First-principles data

1. Mo (molybdenum) (Im-3m, No. 229), Cu-F pair (Cu on Mo's site and F off-centre on a vacant Mo site), 108-site supercell, pair separation 2.38 Å, lattice-site separation 3.15 Å, no common host neighbors, F coordinated by 4 Mo: r2SCAN shortest F-Mo distance 2.29 Å, displacement of F off the lattice site 1.07 Å